Ta-Sn compound TaSn2 in P3212, germanium incorporated on the tin sublattice (GeSn), sublattice concentration 1/18
functional: GGA-PBEsol
D(E) averaged from about 0.4 eV below to about 0.4 eV above E_F: 0.416 states/eV per atom

gadolinium copper oxide(100) surface in I4/mmm, 3.9 Å slab
functional: r²SCAN
EA: 4.86 eV

Ti10VSb5 (titanium vanadium antimonide) in C2, neutral antimony vacancy defect (Va_Sb) (next to 10 Ti), 32-site supercell, all Δμ = 0 relative to the elemental phases
functional: MS-PBEl
remark: doubtful: it includes the strain energy of another functional's geometry
defect formation energy: 3.92 eV

Ca-Mg-Pd compound CaMg2Pd9 in P4/mmm, lead incorporated on the magnesium sublattice (PbMg), sublattice concentration 1/4
functional: r²SCAN
lattice parameter along the a axis: 4.033 Å
length of lattice vector c: 11.94 Å
average of the 12 shortest interatomic distances from the doping site: 2.841 Å
relative change in mean atomic volume: 1.952 %

Ni9Zn2Sb (nickel zinc antimonide) in P4/mmm, arsenic incorporated on the antimony sublattice (AsSb), sublattice concentration 1/4
functional: GGA-PBEsol
D(E) averaged from about 0.4 eV below to about 0.4 eV above E_F: 1.062 states/eV per atom
spin polarization near E_F: -29.07 %
total magnetic moment per cell: 9.719 μB
max. atomic spin moment m_s: 0.431 μB

Zr3TaAl2C2 (zirconium tantalum aluminum carbide) in Cm
functional: r²SCAN
average distance from Ta to its 3 nearest neighbors: 2.180 Å
average distance from Zr to its 3 nearest neighbors: 2.296 Å

1T-vanadium(IV) selenide, tantalum incorporated on the vanadium sublattice (Ta_V), sublattice concentration 1/9
functional: rMS-RPBEl
D(E) averaged from about 0.4 eV below to about 0.4 eV above E_F: 0.535 states/eV per atom
spin polarization near E_F: 73.17 %
total magnetic moment per cell: 9.547 μB
max. atomic spin moment m_s: 1.450 μB

Co-Ag compound CoAg7 in Fmmm
functional: EAM (force field)
atomic volume: 16.4 A^3/atom